First-principles data

r2SCANh gives SrSn3S4 (R3) a calculated E_g of 2.12 eV.
r2SCAN predicts that the (010) surface of Li2SiAs2 (Fdd2) has a surface energy σ of 0.56 J m⁻².
PBEsol gives Ni4Be3Ga (Im-3m, cubic) a formation enthalpy of -0.41 eV/atom.
HSE06 gives TaCu3Po4 (P-42m, tetragonal) a calculated minimum direct energy gap of 0.83 eV.
r2SCAN, harmonic gives TaB (Cmcm) a r2SCAN wavenumber of the lowest Γ-point optical phonon (negative when imaginary) of 165 cm-1, a highest Γ-point phonon frequency without LO-TO splitting (r2SCAN) of 599 cm-1, a softest cell-doubling zone-boundary phonon in r2SCAN (imaginary frequencies given as negative) of 131 cm-1, a softest unstable phonon frequency calculated with the r2SCAN functional (negative, or 0 if there is none) of 0 cm-1, a phonon cutoff frequency from r2SCAN of 683 cm-1 and a mean phonon wavenumber at the r²SCAN level of 377 cm-1.
r2SCAN+rVV10 gives PbLuMn2Te8 (Amm2, orthorhombic) a volumetric mass density of 6.66 g/cm^3, a ΔE vs. competing phases of 80 meV atom⁻¹, an atomisation energy per atom of 3.42 eV/atom and a density of states at the Fermi energy of 0.24 per eV per atom.
r2SCAN gives the (151) facet of ScRh3Ga2 (Cmmm, orthorhombic) a surface energy σ of 1.75 J m⁻².
r2SCAN+rVV10 predicts that NaBiTeSe (R-3m, rhombohedral) has a lattice thermal conductivity along the most conductive direction at room temperature (BTE, r2SCAN) of 1.38 W/mK.
r2SCAN predicts that Co2Al3 (I4/mmm, tetragonal) has a volumetric mass density of 5.42 g/cm^3, a ΔE vs. competing phases of 19 meV atom⁻¹, an atomisation energy per atom of 4.50 eV/atom and a density of states at the Fermi energy of 0.24 per eV per atom.
HSE06 gives Mg2SeS (R-3m, rhombohedral) a calculated E_g of 2.91 eV.
r2SCAN predicts that B1 NbC has a magnetization M of 0.00 Bohr magnetons per atom.
r2SCAN gives Ru5Os4Ga3Al3Si9 (P-1, triclinic) a magnetization M of 0.00 Bohr magnetons per atom.
HSE06+D3 predicts that PF3 (R3m, rhombohedral) has a calculated E_g of 7.22 eV.
the Boltzmann equation for a metal (on r2SCAN's electron-phonon coupling, with PBEsol's spin-orbit correction) predicts that Mg2HfB6 (P6/mmm, hexagonal) (spin-orbit: if heavy) has a ρ_ph(300 K) from r2SCAN with any SOC correction of 10.92 μΩ cm, a phonon-limited resistivity at room temperature along the most conductive direction (r2SCAN, with any spin-orbit correction) of 9.44 μΩ cm, a r2SCAN electrical resistivity anisotropy ratio (max/min, including any SOC correction) of 1.68, a r2SCAN electron mean free path at room temperature, including any spin-orbit correction of 15.3 nm, an electron transport relaxation time τ_tr at room temperature (Drude model, r2SCAN, incl. any SOC correction) of 17.0 fs and a ρ(300 K) for 8 nm × 8 nm wire (r2SCAN, SOC-corrected where applicable) of 22.6 μΩ cm.
r2SCAN+rVV10 predicts that Ca2(O2)F2 (C2/m, monoclinic) has a modulus of rigidity (G) of 46 GPa and an E of 120 GPa.
HSE06 gives Se8S (P1, triclinic) a calculated E_g of 2.02 eV.
r2SCAN gives the (2-1-11) facet of Mn6Sc2S9 (P-31m, trigonal) a surface energy σ of 0.55 J m⁻².
r2SCAN predicts that Sr2AgSc2Ge2VO12 (C2/c) has a volumetric mass density of 4.60 g/cm^3, a ΔE vs. competing phases of 64 meV atom⁻¹ and an atomisation energy per atom of 5.73 eV/atom.
r2SCAN predicts that ZnAlGe5P3 (Imm2) has a mean atomic volume of 21.3 Å3/atom.
r2SCAN+rVV10 predicts that KCu3S2 (P-3m1) has a modulus of rigidity (G) of 14 GPa and an E of 35 GPa.
r2SCAN predicts that SrNbO3 (Imma, orthorhombic) has a bulk modulus of 177 GPa.
r2SCAN+rVV10 predicts that the (10-13) facet of GaAlAs2 (P3m1, trigonal) has a surface energy σ of 1.03 J m⁻².
r2SCAN+rVV10 predicts that the (011) facet of Cs2TeSe2 (Cmc21, orthorhombic) has a surface energy σ of 0.29 J m⁻².
r2SCAN predicts that Ac4AsS3 (R-3m, rhombohedral) has a variation of reflectance R with polarisation at 555 nm of 2 points.